Simulation summary

Formula	Symmetry	System	Method	E_f [eV atom⁻¹]	expt.
Co1 O4 Sr2	P2₁/c, monoclinic	-	r2SCAN	-2.31	-
V3O7	P1	-	r2SCAN	-2.47	V3O7 (C2/c): formation enthalpy -2327.9 kJ/mol (298 K)
In2 N4 W1	P2₁/c, monoclinic	-	r2SCAN	-0.16	-
Al2 Cd1 Ge1 P4	I4̄, tetragonal	-	r2SCAN	-0.43	-
Cr7 Ge1	Pm3̄, cubic	-	r2SCAN	0.21	-
Rh1 S4 Sc1 Sr1	Pnma, orthorhombic	-	r2SCAN	-1.69	-
Cr6 S7 Se2	Cc, monoclinic	-	r2SCAN+rVV10	-0.95	-
As1 Au1 C1	P1̄, triclinic	-	r2SCAN+rVV10	0.08	-
Cu2 Pt1 Ti1	Pmmn, orthorhombic	-	r2SCAN	-0.49	-
Cr2 Se6 Zn1 Zr1	I4₁/amd, tetragonal	-	r2SCAN+rVV10	-1.03	-
F6 Fe1 Mo1	P2/c, monoclinic	-	HSE06	-2.61	-
Sc2 Te5 Zr1	P1, triclinic	spin-restricted	r2SCAN+rVV10	-1.18	-
Fe1 O9 P3	Cc, monoclinic	-	r2SCAN+U	-2.30	-
Ag1 Al1 Sr1	Imm2, orthorhombic	-	r2SCAN	-0.29	-
F7 La1 Nb1	P1̄, triclinic	-	r2SCAN+rVV10	-3.83	-
Ba3 P4 Sc2	Pnna, orthorhombic	-	r2SCAN	-1.36	-
Be1 Cd2 O3	P2₁, monoclinic	-	r2SCAN	-1.77	-
Y2SnSe4	Cmc21	-	r2SCAN+rVV10	-1.68	-
Be2 Cu2 O5	Pm, monoclinic	-	r2SCAN	-1.61	-
As1 Ga2 Ni3	Pmn2₁, orthorhombic	-	r2SCAN	-0.33	-
Hf6 O16 Pb1 Sr2	R3̄, rhombohedral	-	HSE06	-3.21	-
C1 Mn7	Cmcm, orthorhombic	-	r2SCAN	-0.02	-
C3 N6 Sc2	R3̄c, rhombohedral	-	r2SCAN	-0.86	-
SrMo2O7	P1	-	r2SCAN	-2.45	-